compound; symmetry; system; theory; bulk resistivity × MFP, basal plane [10⁻¹⁶ Ω m²]; (ρλ)_c [10⁻¹⁶ Ω m²]
Al2AgCu; P-6m2; with the lattice vectors of Co2AgCu; DFT-PBEsol; 10.43; 8.096